Computed values

monoclinic Pb2Cu3Cl8 (#12) by r²SCAN+rVV10 -> V/N 23.9 Å3/atom